- α-cristobalite SiO2(101) with 4.9 single silanols per nm², reaction O-Zr(NMe2)3* + H2S → O-Zr(NMe2)2(SH)* + HNMe2 (co-reactant's ligand exchange; following O-H* + Zr(NMe2)4 → O-Zr(NMe2)3* + HNMe2; the grafted Zr is bonded to one O and one OH of the surface), 1.63 nm² cell: RPBE//r²SCAN+rVV10 (remark: r2SCAN+rVV10 missed its lab check on barriers; the starting surface has a lower form) activation barrier (from the adsorbed state) 0.40 eV, transition-state energy (relative to the separated reactants) 0.34 eV, reverse barrier (from the adsorbed products) 0.62 eV, overall barrier (largest rise from any state to a later one, desorption included) 0.40 eV